Calculated properties

With rev-vdW-DF2, we obtain for an ordered monolayer of the phosphonic acid C18H39O3P (R-PO(OH)2 → RPO3H* + ½ H2, R = octadecyl) on clean copper (100) surface (molecular coverage 5.26 nm⁻², 2 per periodic cell) (remark: not checked against measurements) a substrate workfunction (WF) before SAM deposition of 4.82 eV.

With one-shot HSE06 on r²SCAN+rVV10 orbitals and geometries, we obtain for a freestanding (100)-oriented antipolar Pbca ZrO2 thin film with a thickness of 6 cation layers (Miller indices refer to a 10.1 × 5.3 × 5.1 Å cell, 1 O per 27 Å² cell on each surface replaced by 2 F each) (remark: not checked against measurements; the k-mesh can miss a band edge) an ionization energy averaged over both surfaces of 9.74 eV, a mean of the top- and bottom-surface EAs of 4.11 eV and a calculated electronic band gap (counting any surface states) of 5.63 eV.

With DFT-HSE06, we obtain for a dangling bond of Si3≡Si• type near the Si(001)/Si2N2O interface (1.0 Å deep in Si, measured from interface 2) (remark: one site in one model; one charge is only metastable; this method failed its lab check) a vertical (Franck–Condon) transition level from charge state +1 to 0, above EV of Si of 0.22 eV, an ionic relaxation energy in charge state 0 after a vertical transition from charge state +1 of 0.25 eV and a total mass-weighted displacement, +1/0 of 2.1 amu^½ Å.

Calculations on a Zn atom (bonded to 4 O at 1.92 to 2.23 Å) in amorphous Ga-Zn oxide (Ga:Zn = 2:1) (defect-free, quenched sample 1) with LAK on r²SCAN geometries (remark: such values missed their lab check; a learned potential made the glass) yield a ⁶⁷Zn quadrupolar coupling constant C_Q of 28.8 MHz.